Simulation summary

## tetragonal ordered Hf0.5Zr0.5O2 (I4_1md), neutral Zr on the Hf site, 24-atom cell
DSH results
theoretical maximum bandgap in the neighbourhood of the Fermi energy: 6.923 eV
theoretical ε(lowest unoccupied) − ε(highest occupied): 6.923 eV

## orthorhombic W2VReS8 (Imm2), neutral Re on the S site (site 4 of 4), 24-atom cell
DFT (PBEsol) results
theoretical maximum bandgap in the neighbourhood of the Fermi energy: 0.304 eV
theoretical ε(lowest unoccupied) − ε(highest occupied): 0.304 eV

## CuBC4N4 (P-43m), Bi substituting for C, 1 in 16
hybrid DFT (HSE06) results
remark: doubtful: the result may have an error that comes from the set-up or the analysis
theoretical maximum bandgap in the neighbourhood of the Fermi energy: 1.483 eV

## rhombohedral NaLi2BiBr6 (R3), neutral vacant Br site (site 2 of 2), 40-atom cell
B1WC results
remark: doubtful
theoretical maximum bandgap in the neighbourhood of the Fermi energy: 1.865 eV

## trigonal ordered Mg0.25Cd0.25Zn0.5S (P3m1), P-on-S substitution (next to 3 Cd and 1 Zn), 6.25% P
DFT (r2SCAN) results
theoretical maximum bandgap in the neighbourhood of the Fermi energy: 1.689 eV
theoretical ε(lowest unoccupied) − ε(highest occupied): 0.000 eV

## Al2O3 (Pbcn), Hg substituting for Al, 1 in 16
hybrid DFT (HSE06) results
theoretical maximum bandgap in the neighbourhood of the Fermi energy: 4.204 eV
theoretical ε(lowest unoccupied) − ε(highest occupied): 1.347 eV
net spin magnetic moment per cell: 1 μB
maximum local spin moment: 0.262 μB
experiment: undoped Al2O3 (phase not stated): band gap = 9.2 eV

## tetragonal Cd3Se2Te (I-4m2), neutral Se self-interstitial, 30-atom cell
hybrid DFT (HSE06) results
theoretical maximum bandgap in the neighbourhood of the Fermi energy: 1.404 eV
theoretical ε(lowest unoccupied) − ε(highest occupied): 1.404 eV

## MgNbRuAl (F-43m), neutral Al-on-Nb antisite, 32-atom cell
TASK results
remark: doubtful: the moment doesn't fit the electron count, so bands are partly filled on this k-mesh
theoretical maximum bandgap in the neighbourhood of the Fermi energy: 0.419 eV
theoretical ε(lowest unoccupied) − ε(highest occupied): 0.000 eV

## trigonal Ba2CaS3 (P-3m1), Sb-on-S substitution (next to 3 Ba and 3 Ca), 1 in 12
hybrid DFT (HSE06) results
theoretical maximum bandgap in the neighbourhood of the Fermi energy: 0.895 eV
theoretical ε(lowest unoccupied) − ε(highest occupied): 0.827 eV
net spin magnetic moment per cell: 1 μB
maximum local spin moment: 0.462 μB

## cubic NaAu3HfTe4 (P-43m)
DFT-LDA results
theoretical maximum bandgap in the neighbourhood of the Fermi energy: 0.494 eV
theoretical ε(lowest unoccupied) − ε(highest occupied): 0.494 eV

## tetragonal Cs2Sr2AsBi (P4mm), neutral vacant As site, 24-atom cell
GW (G₀W₀@r²SCAN) results
theoretical maximum bandgap in the neighbourhood of the Fermi energy: 0.827 eV

## monoclinic Mg2CdSn3O6 (Cm), neutral vacant Cd site, 48-atom cell
HSE06+D3(BJ) results
theoretical maximum bandgap in the neighbourhood of the Fermi energy: 1.668 eV
theoretical ε(lowest unoccupied) − ε(highest occupied): 0.742 eV

## trigonal KNaTiF6 (P312), neutral O at an interstitial site, 27-atom cell
HSE03 results
theoretical maximum bandgap in the neighbourhood of the Fermi energy: 4.896 eV
theoretical ε(lowest unoccupied) − ε(highest occupied): 4.896 eV

## tetragonal Na5LaW4O16 (I4_1/a), Hg-on-Na substitution (6-fold site), 1 in 10
HSEsol results
theoretical maximum bandgap in the neighbourhood of the Fermi energy: 2.973 eV
theoretical ε(lowest unoccupied) − ε(highest occupied): 1.245 eV
net spin magnetic moment per cell: 1 μB
maximum local spin moment: 0.292 μB

## monoclinic CsAgTeS3 (P2_1/c), Se-on-S substitution (site 3 of 3), 1 in 12
hybrid DFT (HSE06) results
theoretical maximum bandgap in the neighbourhood of the Fermi energy: 2.702 eV
theoretical ε(lowest unoccupied) − ε(highest occupied): 2.702 eV
experiment: undoped CsAgTeS3 (β-KAgTeS3 type): band gap = 2.4 eV

## indium arsenide (InAs)
hybrid DFT (HSE06) results
theoretical maximum bandgap in the neighbourhood of the Fermi energy: 0.505 eV
theoretical ε(lowest unoccupied) − ε(highest occupied): 0.505 eV
experiment: band gap = 0.35 eV (300 K)